{"formula": "slab model of the monoclinic HfO2 (-111) surface (P21/c, free-standing, 6 cation layers)", "case": "2 × 1 lateral supercell, no passivation, La_Hf ×2 and V_O ×1 per 87 Å² cell, dopants in the mid-slab layers", "xc": "r²SCAN+rVV10", "remark": "not checked against measurements", "mean effective coordination number of La": 6.1, "mean bond length of La [Å]": 2.368, "mean Bader charge of La [e]": 2.13, "shortest distance from La to La [Å]": 3.76, "shortest distance from La to O vacancy [Å]": 1.59, "mean change in the bond vectors far from the dopants [Å]": 0.02}